Simulation summary

We ran DFT (r2SCAN) on Sc<sub>2</sub>MgHg (Fm-3m, No. 225) and found that its DOS at E<sub>F</sub> with SOC is 0.74 per eV per atom.
When VO2F (Cc) is calculated with DFT (r2SCAN), the electron effective mass is 1.10 m_e.
When La2Pt9Zn (Cmmm) is calculated with DFT (r2SCAN), the CIE 1976 lightness is 82, the CIELAB a* (+ red, − green) is -1, the CIE b* is 4 and the C* is 4.
We ran DFT (r2SCAN) on TiNiSi-type MnCoSi and found that its magnetic moment is 1.3 μB/atom.
When CsRbYb2P2 (P4mm) is calculated with r2SCAN+rVV10, the size of the Rb NMR quadrupolar coupling C<sub>Q</sub> is 6.54 MHz and the highest Rb NQR frequency is 3.27 MHz.
When MgNiAl4O8 (R3m) is calculated with hybrid DFT (HSE06), the theoretical VBM–CBM gap is 5.2 eV.
We ran r2SCAN shifted to the HSE06 gap on Tl<sub>3</sub>Cu<sub>2</sub>O<sub>4</sub> (C2/c, No. 15) and found that its theoretical onset–gap separation (E<sub>onset</sub> − E<sub>gap</sub>) is 0.00 eV, its direct absorption onset at α = 10 μm⁻¹ is 1.12 eV, its direct optical absorption coefficient α at λ = 589 nm is 18 per μm and its ideal PCE at 0.5 μm absorber thickness (direct transitions only) is 32.6 %.
When W<sub>3</sub>MoTe<sub>2</sub>Se<sub>2</sub>S<sub>4</sub> (P3m1, No. 156) is calculated with r2SCAN+rVV10, the plasma energy ħω_p is 0.54 eV, the r.m.s. Fermi speed is 1.89 ×10⁵ m/s, the resistivity–mean free path product (ρλ) is 358 ×10⁻¹⁶ Ω m², the minimum plasma frequency is 0.00 eV, the maximum Drude plasma frequency is 0.66 eV and the ρλ product along the best axis is 239 ×10⁻¹⁶ Ω m².